{"compound": "lanthanum dititanate", "space_group": "C2/m", "system": "(110)-oriented surface, d_slab = 11.6 Å", "method": "HISS", "remark": "doubtful: it includes the strain energy of another functional's geometry", "E_surf [J/m2]": 0.85}